- Au4Ti (space group I4/m), -3% uniaxial strain along [110]: PBEsol volume per atom 16.4 Å³ per atom
- VSr3N3 (space group Cmcm): N12 volume per atom 18.3 Å³ per atom
- CuIr4 (space group I4/m): PBEsol volume per atom 13.6 Å³ per atom
- MnPbC2O6 (space group R-3m): r2SCAN volume per atom 12.2 Å³ per atom
- LaPdZn2Si (space group Imm2): r2SCAN volume per atom 18.8 Å³ per atom
- Zn5Au2Y (space group Immm), +1.5% biaxial strain in the (001) plane: PET-OMAD-S (machine-learned potential) volume per atom 17.5 Å³ per atom
- TaMoCN (space group P3m1), -0.5% biaxial strain in the (0001) plane: SevenNet-0 (machine-learned potential) volume per atom 10.8 Å³ per atom
- La3MgN (space group Pmmm), -3% biaxial strain in the (010) plane: PBEsol volume per atom 25.7 Å³ per atom